r2SCAN meta-GGA predicts that the neutral germanium vacancy (V_Ge) in La6SiGe2Se3 (space group C2/m) (36-atom cell) has a mean outward NN displacement Δr around the defect of 0.065 Å and a largest displacement of a host atom of 0.069 Å.